First-principles data

formula & space group & theory & cohesive energy by the RPA [eV per atom] \\
\hline
Co$_{3}$Ga$_{2}$ & P4/mmm & the RPA on formation and cohesion (on r2SCAN's orbitals) & 3.79 \\